PrV2Al20(111) slab [Fd-3m], outermost layer Pr, subsurface 3 Al by r2SCAN -> work function Φ 3.7 eV
AgZn2AlTe4(001) slab [I-42m], outermost layer half a layer of Zn, subsurface 2 Te by r2SCAN+rVV10 -> Δz of surface Zn (positive away from the slab center) -1.49 Å
Li4UO5 [I4/m], Zn-for-Li substitution by r2SCAN with HSE06 band edges (remark: further charges may be stable) -> 0–0 transition energy for hole capture starting from charge state 0 2.82 eV, dFC (hole capture, initial charge state 0) 0.56 eV, mean phonon energy ħω for hole capture at q = 0 86 meV, Huang–Rhys factor (lower bound) for hole capture in the 0 charge state 6.5, ΔEb (classical, nonradiative hole capture, q = 0) 2.30 eV, luminescence band maximum for radiative capture of a hole by the defect with charge 0 2.27 eV
CdI2-type HfSe2, native Hf interstitial, Δμ at the growth limit of lowest defect ΔHf by r2SCAN+rVV10 with HSE06 band edges (remark: further charges may be stable) -> defect formation energy at mid-gap -0.56 eV